Computed values

At the r²SCAN + SOC level, Bi3InSn2Se8 (space group C2/m) (remark: The undoped crystal's own electrons and holes change the coefficient by 10 μV/K or more up to 10²⁰ per cm³ at 300 K, up to 10²⁰ at 600 K and up to 10²¹ at 900 K, and the second set's often at heavier doping and lower temperature too. Those values, of which some even have their sign reversed, hang on the gap, and on giving electrons and holes the same relaxation time. r2SCAN usually makes a gap too narrow. HSE06 gives these bands a gap of 0.08 eV) shows a undoped Seebeck coefficient (best conducting, 600 K) of -69 μV/K.
According to HSE06 + SOC, Cu2HgSiSe4 (space group I-42m) has a undoped Seebeck coefficient (a, 600 K) of -534 μV/K, a undoped Seebeck coefficient (a, 900 K) of -360 μV/K, a undoped Seebeck coefficient (c, 600 K) of -466 μV/K and a undoped Seebeck coefficient (c, 900 K) of -301 μV/K.
At the r²SCAN + SOC level, C12H2AgBr2N4 (space group P-1) (remark: The undoped crystal's own electrons and holes change the coefficient by 10 μV/K or more up to 10¹⁸ per cm³ at 300 K, up to 10²⁰ at 600 K and up to 10²⁰ at 900 K, and the second set's often at heavier doping and lower temperature too. Those values hang on the gap, and on giving electrons and holes the same relaxation time. r2SCAN usually makes a gap too narrow. HSE06 gives these bands a gap of 0.55 eV) shows a undoped Seebeck coefficient (300 K) of 10 μV/K.
According to HSE06 + SOC, PtSi3As2 (space group P1) has a undoped Seebeck coefficient (second, 600 K) of 180 μV/K and a undoped Seebeck coefficient (second, 900 K) of 114 μV/K.
At the HSE06 + SOC level, SrSn4Te5 (space group Immm) shows a undoped Seebeck coefficient (900 K) of 16 μV/K.
At the HSE06 + SOC level, Ba2Mg2Sb3 (space group C2/m) shows a undoped Seebeck coefficient (300 K) of -4 μV/K.
At the HSE06 + SOC level, SrInAs (space group Pnma) shows a undoped Seebeck coefficient (900 K) of 1 μV/K.
At the HSE06 + SOC level, Cu3VSe4 (space group P-43m) shows a undoped Seebeck coefficient (900 K) of 679 μV/K.